First-principles data

SiO<sub>2</sub> on (001)-oriented Si (structure model 3), Si dangling bond (backed by three Si, a centre of the Pb family) near the interface, 0.9 Å into the Si from interface 1, total charge 0, reaction: Si-H + H2O → Si-OH + H2; r²SCAN+rVV10 (remark: one path at one site in one model; the reactants have a lower arrangement; not checked against measurements); energy of the initial state relative to the neutral passivated site alone and H2O in the gas -0.17 eV